Computed values

Crystal, Space group, Method, Result
triclinic CaLa₂FeO₆, "P-1, triclinic", r2SCAN+U, mean phonon frequency (Ca) 285 cm-1; mean phonon frequency (La) 120 cm-1; mean phonon frequency (Fe) 350 cm-1; mean phonon frequency (O) 383 cm-1
rhombohedral Cs₃(B₁₂H₁₂)Br, "R-3m, rhombohedral", r²SCAN, mean phonon frequency (Cs) 51 cm-1; mean phonon frequency (B) 719 cm-1; mean phonon frequency (H) 1374 cm-1; mean phonon frequency (Br) 73 cm-1